{"compound": "cubic Ni₃Al (trinickel aluminide)", "space_group": "No. 221", "system": "L12 structure, in tension along [111], other stresses relaxed", "method": "PBEsol", "remark": "past the first instability in PBEsol", "length of the most stretched Ni–Ni bond at 27.5% tensile strain [Å]": 2.945, "length of the most stretched Ni–Ni bond at 30% tensile strain [Å]": 2.989}